- isolated slab with 6 metal-atom layers built from bulk antipolar Pbca ZrO$_2$ in the (100) orientation, indexed on a 10.1 × 5.3 × 5.1 Å cell, with 1 H2O taken up on each face per 27 Å² cell: HSE06 on r2SCAN+rVV10 geometries (remark: not checked against measurements; sensitive to the arrangement of H; the k-mesh can miss a band edge) ionisation energy (mean of both faces) 7.65 eV, electron affinity (mean of both faces) 2.24 eV, theoretical band gap (counting any surface states) 5.4 eV
- m-HfO$_2$ (011) slab in vacuum (P21/c, 8 cation layers), 1×2 cell, bare: one-shot HSE06 on r2SCAN+rVV10 orbitals and geometries (remark: this method missed its lab check; the k-mesh can miss a band edge) ionisation energy (from the bulk band edge, mean of both faces) 7.10 eV
- a free-standing (010) film of 6 cation layers cut from monoclinic (P21/c) Hf0.5Zr0.5O2, Hf and Zr in alternate planes, with 2 NH3 taken up on each face per 27 Å² cell: one-shot HSE06 on r2SCAN+rVV10 orbitals and geometries (remark: not checked against measurements; sensitive to the arrangement of H; the k-mesh can miss a band edge) ionisation energy (face with the higher vacuum level) 5.32 eV, ionisation energy (face with the lower vacuum level) 5.25 eV, electron affinity (face with the higher vacuum level) 0.69 eV, electron affinity (face with the lower vacuum level) 0.62 eV, theoretical band gap (counting any surface states) 4.6 eV